First-principles data

We ran r2SCAN on bcc-Mo(110)/Cl/bcc-Mo(110) with an interfacial Cl areal density of 3.6 nm⁻² (stack order bottom → top, close-packed rows ∥) (remark: this method missed its lab check; an idealized interface) and found that its lowest work of separation over all cuts is 3.19 J/m^2.
When a surface Rh atom (bonded to 9 Rh, and to C of the adsorbate; 0.1 Å above the adsorbate-free surface's top heavy atom; one of 6 alike) beside reacted W(CO)6 (split into C4O4W (on Rh) and 2 × CO (on Rh)) on clean Rh(111) surface (1.01 nm⁻² coverage) is calculated with RPBE ΔSCF on r2SCAN+rVV10 geometries (remark: its lab check passed, but had no case like this; other products may be lower), the Rh 3d5/2 BE (vs. EF, one-point calibration to experiment) is 306.87 eV and the Rh 3d5/2 CLS relative to the substrate component is -0.35 eV.